Calculated properties

According to DFT (r2SCAN), C₆Cr₂FeSb₂Te₂ (space group P3̄m1) (remark: the magnetic order is undecided) has a magnetization M of 0.70 μB/atom.

According to DFT (r2SCAN), Ge₅Ni₃Si (space group P3m1) has a magnetization M of 0.00 μB/atom.

At the DFT-PBEsol level, Ca₄Cu₃Ga (space group Amm2) shows a magnetization M of 0.00 μB/atom.

At the DFT (r2SCAN) level, Al₆Ca₂O₁₁ (space group P4₂/mnm) shows a magnetization M of 0.00 μB/atom.

According to DFT (r2SCAN), Be₂Ir₂Mg (space group P4/mbm) has a magnetization M of 0.00 μB/atom.

At the r²SCAN+rVV10 level, Ba₂C₁₂CsLaPt₂Zn₂ (space group P3̄m1) shows a magnetization M of 0.00 μB/atom.

According to DFT (r2SCAN), CN₄Sc₃ThZr (space group C2/m) has a magnetization M of 0.00 μB/atom.

At the DFT (r2SCAN) level, K₂NiS₂ (space group Immm) shows a magnetization M of 0.00 μB/atom.

According to r²SCANh, NiO₂₄Ti₁₁ (space group Immm) has a magnetization M of 0.00 μB/atom.

At the DFT (r2SCAN) level, As₂BaFe₂Ga₂Mn₆ (space group I4/mmm) shows a magnetization M of 0.00 μB/atom.

According to DFT (r2SCAN), Mn₅O₈ (space group C2/m) has a magnetization M of 0.00 μB/atom.

At the DFT (r2SCAN) level, B₅TlZr₃ (space group R3̄m) shows a magnetization M of 0.00 μB/atom.